Simulation summary

Formula; Space group; Case; Functional; Result
ZnBeGe2N4; I-4, No. 82; -; PBEsol; "elastic stiffness c13 144.7 GPa; elastic stiffness c33 300.1 GPa; elastic stiffness c44 164.5 GPa; Poisson's ratio ν_H in the Hill approximation 0.243; longitudinal sound velocity v_l (polycrystalline) 7.886 km s⁻¹; polycrystalline shear wave velocity 4.592 km s⁻¹"
Pd6Pt2Ag; Immm; -; HSE12s; calculated band gap 0.00 eV
InScN2; I41/amd, No. 141; -; MVS; m_e* 0.58 m₀
W4SeTe7; Cm, No. 8; +1.6% uniaxial strain along [001], other dimensions held; DD-RSH-CAM; calculated band gap 1.07 eV
AgLaCs2I6; P-3m1, No. 164; -; r2SCAN; "average ε_∞ 3.629; n_∞ (orientational average) 1.905; birefringence n_∥ − n_⊥ relative to the optic axis 0.048"
MoPt2-type Pt2W; -; +3% biaxial strain in the (001) plane, other dimensions held; PBEsol; "DOS within ~0.2 eV of E_F 0.588 states/eV per atom; Fermi velocity averaged over the Fermi surface 5.308 10⁵ m/s; strain-induced change in total energy 58.94 meV/atom; half-trace of the in-plane stress tensor (compression negative) 19.36 GPa"
Be2Si2P3As; C2; -; HSE06; ΔE_f -0.41 eV per atom
TiPdGe; F-43m; +1.5% biaxial strain in the (110) plane, other dimensions held; r2SCAN; "strain-induced change in total energy 7.584 meV/atom; half-trace of the in-plane stress tensor (compression negative) 4.748 GPa"